* tetragonal ordered CuI0.25Br0.5Cl0.25 in P-42m: r²SCAN+rVV10 calculated band gap 1.0 eV
* rhombohedral BeC2N2Pt in R3m, compare: mixture: GGA-PBEsol volume V from the PBE functional revised for solids (PBEsol) 10.37 A^3/atom, E_form at the PBEsol level -0.019 eV atom⁻¹
* rhombohedral LuCmO3 in R3c: r²SCAN largest atomic magnetic moment 6.36 Bohr magnetons, spontaneous magnetization 0.00 T, energy gain of the FM state over the most stable alternative spin configuration -8 meV per magnetic atom
* rhombohedral F3KPb in R3c: r²SCAN+rVV10 cell volume per atom 19 A^3/atom
* rhombohedral Ag3Cl10Zn2 in R-3: r²SCAN+rVV10 largest atomic magnetic moment 0.35 Bohr magnetons, spontaneous magnetization 0.08 T, energy gain of the FM state over the most stable alternative spin configuration 1 meV per magnetic atom
* monoclinic ordered Hf0.75Zr0.25O2 in Pm: r²SCAN cell volume per atom 10 A^3/atom
* cubic C6Cs2FeMnN6 in Fm-3m: r²SCAN+rVV10 bulk elastic modulus 58 GPa
* orthorhombic Ca3Hg in Pnma: GGA-PBE crystallographic density Dx 3.75 g/cm^3, formation energy with respect to competing phases -1 meV/atom, cohesive energy 1.79 eV atom⁻¹, DOS(EF) 1.01 per eV per atom
* orthorhombic LiMnO3Rb in Cmcm: r²SCAN+U largest atomic magnetic moment 2.36 Bohr magnetons, spontaneous magnetization 0.00 T, energy gain of the FM state over the most stable alternative spin configuration -7 meV per magnetic atom
* cubic CeF6Rb3 in Fm-3m: r²SCAN crystallographic density Dx 3.59 g/cm^3, formation energy with respect to competing phases 97 meV/atom, cohesive energy 4.57 eV atom⁻¹
* ScNbBO in Pmmn: GGA-PBE rigidity modulus 146 GPa, Young's modulus (Y) 354 GPa
* rhombohedral Fe5Nb2O12 in R3: r²SCAN+rVV10 cell volume per atom 11 A^3/atom